{"formula": "Co(iPr-amd)2 adsorbed on Co/Si-terminated CoSi(100) precovered with 20.5 Co per nm²", "case": "1.56 nm² cell, iPr-amd: N,N'-diisopropylacetamidinate", "xc": "optB88-vdW//rev-vdW-DF2", "remark": "the same calculation in rev-vdW-DF2 missed its lab check on clean surfaces; close to its periodic image, so may depend on the cell's size", "change in adsorption energy from the clean surface (positive if weaker) [eV]": -0.65}